SnMnS3 (P2_1/m); PET-OMat-S (machine-learned potential); formation enthalpy -0.44 eV atom⁻¹
Cd6S5Te (R3); GLLB-SC; theoretical E_g^dir 1.966 eV
CdMgSTe (I-4m2), at 4 GPa; GGA-PBEsol; N(E) within ~0.2 eV of E_F 0.105 states/eV per atom
ScTi3Si2 (Fmm2); GGA-PBEsol; average volume per atom 16.1 Å3/atom
HfZrPtS6 (Cm), on the lattice of HfZrPtSe6; HSE; theoretical E_g^dir 2.135 eV
SnMo2Se4Te2 (P3m1); rev-vdW-DF2; average volume per atom 24.3 Å3/atom
CrMo3C2N2 (P3m1); HSE; average volume per atom 9.4 Å3/atom
YPdSi (P6_3/mmc); r²SCAN (remark: doubtful: it relaxed to a cell whose proportions differ from the given one's by over 8%); N(E) within ~0.2 eV of E_F 0.747 states/eV per atom; VRH shear modulus G 39.65 GPa; polycrystalline Young's modulus (Hill) 105.9 GPa; second-order elastic constant C11 194.9 GPa; second-order elastic constant C12 114.1 GPa; second-order elastic constant C13 80.35 GPa
NbMo2O8 (P-3m1); PBEsol+DMFT; largest long-lived d-shell local moment in the paramagnetic state 0.161 μ_B; largest instantaneous d-shell magnetic moment 1.397 μ_B; quasiparticle mass enhancement 1.062
NiCu3Al3 (R3m); AM05 (remark: doubtful: it includes the strain energy of another functional's geometry); formation enthalpy -0.18 eV atom⁻¹
CrWB4 (P6/mmm); MS-PBEl; net magnetic moment μ 0.37 μB per atom
molybdenum diphosphide (C2/m), +1.2% uniaxial strain along [001]; LDA; average volume per atom 14.2 Å3/atom